First-principles data

Crystal, Space group, Method, Result
PdAgAu4, C2/m, r²SCAN, Pd 4d electron count per atom (filled states) 9.5; barycentre of the filled part of the Pd 4d band referenced to the Fermi energy -2.11 eV; Ag 4d electron count per atom (filled states) 9.9; barycentre of the filled part of the Ag 4d band referenced to the Fermi energy -4.44 eV; Au 5d electron count per atom (filled states) 9.8; barycentre of the filled part of the Au 5d band referenced to the Fermi energy -4.20 eV
Mn2Rh3Pt3, Pmmm, r²SCAN, Mn 3d electron count per atom (filled states) 5.5; barycentre of the filled part of the Mn 3d band referenced to the Fermi energy -2.90 eV; Rh 4d electron count per atom (filled states) 8.3; barycentre of the filled part of the Rh 4d band referenced to the Fermi energy -2.66 eV; Pt 5d electron count per atom (filled states) 8.9; barycentre of the filled part of the Pt 5d band referenced to the Fermi energy -3.75 eV
Li2Sm2Ge3, Cmcm, r²SCAN, Sm 5d electron count per atom (filled states) 2.2; barycentre of the filled part of the Sm 5d band referenced to the Fermi energy -2.32 eV; Ge 4s electron count per atom (filled states) 1.4; barycentre of the filled part of the Ge 4s band referenced to the Fermi energy -8.58 eV; Ge 4p electron count per atom (filled states) 3.1; barycentre of the filled part of the Ge 4p band referenced to the Fermi energy -2.46 eV
Ga8As7N, F-43m, r²SCAN, Ga 4s electron count per atom (filled states) 1.0; barycentre of the filled part of the Ga 4s band referenced to the Fermi energy -7.08 eV; Ga 4p electron count per atom (filled states) 1.7; barycentre of the filled part of the Ga 4p band referenced to the Fermi energy -4.20 eV; As 4s electron count per atom (filled states) 1.4; barycentre of the filled part of the As 4s band referenced to the Fermi energy -11.00 eV
barium hexagallate (BaGa12O19), P6_3mc, r²SCAN, O 2p electron count per atom (filled states) 5.0; centroid of the occupied O 2p PDOS (E_VBM = 0) -2.43 eV
Mg2Rh5PdB2, P4/mbm, r²SCAN, Rh 4d electron count per atom (filled states) 8.4; barycentre of the filled part of the Rh 4d band referenced to the Fermi energy -2.71 eV; Pd 4d electron count per atom (filled states) 9.2; barycentre of the filled part of the Pd 4d band referenced to the Fermi energy -2.90 eV; B 2p electron count per atom (filled states) 2.4; barycentre of the filled part of the B 2p band referenced to the Fermi energy -4.63 eV
Cs3UNp2S6, C2/m, r2SCAN+rVV10, Cs 5p electron count per atom (filled states) 5.9; barycentre of the filled part of the Cs 5p band referenced to the Fermi energy -10.27 eV; U 6d electron count per atom (filled states) 2.0; U 5f electron count per atom (filled states) 3.1; barycentre of the filled part of the U 5f band referenced to the Fermi energy -0.51 eV; Np 6d electron count per atom (filled states) 1.9
K2GaPuBr6, P2_1/c, r2SCAN+U, Pu 5f electron count per atom (filled states) 5.3; centroid of the occupied Pu 5f PDOS (E_VBM = 0) -0.84 eV; Br 4p electron count per atom (filled states) 5.4; centroid of the occupied Br 4p PDOS (E_VBM = 0) -2.27 eV
Fe2GeO5, Cmcm, r2SCAN+U, Fe 3d electron count per atom (filled states) 5.7; centroid of the occupied Fe 3d PDOS (E_VBM = 0) -5.46 eV; Ge 4s electron count per atom (filled states) 0.6; centroid of the occupied Ge 4s PDOS (E_VBM = 0) -7.79 eV; Ge 4p electron count per atom (filled states) 0.9; centroid of the occupied Ge 4p PDOS (E_VBM = 0) -4.83 eV
NaNdFeWO6, P2_1, r2SCAN+U, O 2p electron count per atom (filled states) 5.0; centroid of the occupied O 2p PDOS (E_VBM = 0) -4.06 eV
La2NiIn10, I4/mmm, r²SCAN, La 5d electron count per atom (filled states) 2.0; barycentre of the filled part of the La 5d band referenced to the Fermi energy -2.35 eV; La 4f electron count per atom (filled states) 0.2; barycentre of the filled part of the La 4f band referenced to the Fermi energy -1.13 eV; Ni 3d electron count per atom (filled states) 8.9; barycentre of the filled part of the Ni 3d band referenced to the Fermi energy -1.83 eV
ZrGeSi, Cmcm, r²SCAN, Zr 4d electron count per atom (filled states) 3.3; barycentre of the filled part of the Zr 4d band referenced to the Fermi energy -2.94 eV; Ge 4s electron count per atom (filled states) 1.4; barycentre of the filled part of the Ge 4s band referenced to the Fermi energy -8.94 eV; Ge 4p electron count per atom (filled states) 2.7; barycentre of the filled part of the Ge 4p band referenced to the Fermi energy -3.85 eV
La2Zr3Si4, P2_1/c, r²SCAN, Si 3p electron count per atom (filled states) 3.0; barycentre of the filled part of the Si 3p band referenced to the Fermi energy -2.38 eV
Sc4W2Al3C3, C2/c, r²SCAN, Sc 3d electron count per atom (filled states) 1.9; barycentre of the filled part of the Sc 3d band referenced to the Fermi energy -2.27 eV; W 5d electron count per atom (filled states) 4.8; barycentre of the filled part of the W 5d band referenced to the Fermi energy -3.13 eV; Al 3p electron count per atom (filled states) 2.3; barycentre of the filled part of the Al 3p band referenced to the Fermi energy -2.58 eV
K2TeO4, Fddd, r²SCAN, K 3p electron count per atom (filled states) 6.0; centroid of the occupied K 3p PDOS (E_VBM = 0) -10.67 eV; Te 5s electron count per atom (filled states) 0.7; centroid of the occupied Te 5s PDOS (E_VBM = 0) -7.43 eV; Te 5p electron count per atom (filled states) 1.4; centroid of the occupied Te 5p PDOS (E_VBM = 0) -3.49 eV
C10H9N3OS, P-1, r2SCAN+rVV10, C 2p electron count per atom (filled states) 2.7; centroid of the occupied C 2p PDOS (E_VBM = 0) -5.05 eV; H 1s electron count per atom (filled states) 0.6; centroid of the occupied H 1s PDOS (E_VBM = 0) -6.53 eV; O 2p electron count per atom (filled states) 4.7; centroid of the occupied O 2p PDOS (E_VBM = 0) -3.54 eV
ThIrIn5, P4/mmm, r²SCAN, In 5s electron count per atom (filled states) 1.1; barycentre of the filled part of the In 5s band referenced to the Fermi energy -5.80 eV; In 5p electron count per atom (filled states) 1.9; barycentre of the filled part of the In 5p band referenced to the Fermi energy -3.28 eV
CuInHfS4, Imma, r²SCAN, S 3p electron count per atom (filled states) 4.7; centroid of the occupied S 3p PDOS (E_VBM = 0) -3.26 eV
La2Pd6GaB, Pmmn, r²SCAN, La 5d electron count per atom (filled states) 1.9; barycentre of the filled part of the La 5d band referenced to the Fermi energy -2.89 eV; La 4f electron count per atom (filled states) 0.2; barycentre of the filled part of the La 4f band referenced to the Fermi energy -2.52 eV; Pd 4d electron count per atom (filled states) 9.2; barycentre of the filled part of the Pd 4d band referenced to the Fermi energy -3.43 eV
CrFe, Cmme, r²SCAN, Cr 3d electron count per atom (filled states) 5.2; barycentre of the filled part of the Cr 3d band referenced to the Fermi energy -2.33 eV; Fe 3d electron count per atom (filled states) 6.8; barycentre of the filled part of the Fe 3d band referenced to the Fermi energy -2.60 eV
FeNi3Pt4, I4/mmm, r²SCAN, Fe 3d electron count per atom (filled states) 6.4; barycentre of the filled part of the Fe 3d band referenced to the Fermi energy -3.93 eV; Ni 3d electron count per atom (filled states) 8.7; barycentre of the filled part of the Ni 3d band referenced to the Fermi energy -2.09 eV; Pt 5d electron count per atom (filled states) 9.0; barycentre of the filled part of the Pt 5d band referenced to the Fermi energy -3.78 eV
SrCa6Zn2, C2/m, r²SCAN, Zn 3d electron count per atom (filled states) 10; barycentre of the filled part of the Zn 3d band referenced to the Fermi energy -7.13 eV
YbCo3P2, Pmmn, r²SCAN, Yb 5d electron count per atom (filled states) 2.3; Yb 4f electron count per atom (filled states) 13.6; barycentre of the filled part of the Yb 4f band referenced to the Fermi energy -0.46 eV; Co 3d electron count per atom (filled states) 7.9; barycentre of the filled part of the Co 3d band referenced to the Fermi energy -2.14 eV; P 3p electron count per atom (filled states) 3.7
Au2TiSn, P4/mmm, r²SCAN, Au 5d electron count per atom (filled states) 9.7; barycentre of the filled part of the Au 5d band referenced to the Fermi energy -4.86 eV; Ti 3d electron count per atom (filled states) 3.0; barycentre of the filled part of the Ti 3d band referenced to the Fermi energy -1.56 eV; Sn 5s electron count per atom (filled states) 1.5; barycentre of the filled part of the Sn 5s band referenced to the Fermi energy -7.78 eV
MgBeSe2, Cm, r²SCAN, Se 4p electron count per atom (filled states) 4.9; centroid of the occupied Se 4p PDOS (E_VBM = 0) -2.07 eV
Sc4SbN3, P63/mmc, r²SCAN, N 2p electron count per atom (filled states) 4.2; barycentre of the filled part of the N 2p band referenced to the Fermi energy -4.21 eV
TiMo2Si6, C222, r²SCAN, Ti 3d electron count per atom (filled states) 3.2; barycentre of the filled part of the Ti 3d band referenced to the Fermi energy -2.29 eV; Mo 4d electron count per atom (filled states) 5.7; barycentre of the filled part of the Mo 4d band referenced to the Fermi energy -3.22 eV; Si 3p electron count per atom (filled states) 2.7; barycentre of the filled part of the Si 3p band referenced to the Fermi energy -4.81 eV
C8H12Br2O, P-1, r2SCAN+rVV10, C 2p electron count per atom (filled states) 2.9; centroid of the occupied C 2p PDOS (E_VBM = 0) -4.49 eV; H 1s electron count per atom (filled states) 0.7; centroid of the occupied H 1s PDOS (E_VBM = 0) -4.77 eV; O 2p electron count per atom (filled states) 4.4; centroid of the occupied O 2p PDOS (E_VBM = 0) -3.16 eV
V4CrGa4, I4/mmm, r²SCAN, Ga 4p electron count per atom (filled states) 2.4; barycentre of the filled part of the Ga 4p band referenced to the Fermi energy -3.81 eV
HfZr2Ni4Bi2Sb2, I-42m, r²SCAN, Bi 6s electron count per atom (filled states) 1.6; centroid of the occupied Bi 6s PDOS (E_VBM = 0) -11.39 eV; Bi 6p electron count per atom (filled states) 3.6; centroid of the occupied Bi 6p PDOS (E_VBM = 0) -3.15 eV; Sb 5s electron count per atom (filled states) 1.6; centroid of the occupied Sb 5s PDOS (E_VBM = 0) -9.66 eV
TmNiSb, F-43m, r²SCAN, Sb 5p electron count per atom (filled states) 3.7; centroid of the occupied Sb 5p PDOS (E_VBM = 0) -3.47 eV
Ag5Te2Se2, C2/m, r2SCAN+rVV10, Ag 4d electron count per atom (filled states) 9.8; barycentre of the filled part of the Ag 4d band referenced to the Fermi energy -4.30 eV; Te 5s electron count per atom (filled states) 1.9; barycentre of the filled part of the Te 5s band referenced to the Fermi energy -11.72 eV; Te 5p electron count per atom (filled states) 4.3; barycentre of the filled part of the Te 5p band referenced to the Fermi energy -3.35 eV